Computed values

EtCp + O → cyclo[C(CH₂CH₃)CCHCHCH] + OH (all species adsorbed on Ru(101̄5)) was studied in RPBE//rev-vdW-DF2, where its activation barrier from the separately adsorbed reactants equals 1.69 eV.

the Langmuir–Hinshelwood step MoOCl₄* + SiH₃* → MoOCl₃* + SiH₃Cl* on Mo(321) was studied in rev-vdW-DF2 (remark: this method missed its lab check; only an estimate, as no saddle converged; further bonds break past the saddle), where its activation barrier from the separately adsorbed reactants equals 0.66 eV.